Calculated properties

| formula | space group | method | remark | energy of mixing from BaGa4O7 and BaAl4O7 in the P63/m structure [meV/atom] |
|---|---|---|---|---|
| BaAl2Ga2O7 (barium aluminum gallium oxide) | P63/m | DFT (LDA) | doubtful: it includes the strain energy of another functional's geometry | 24.63 |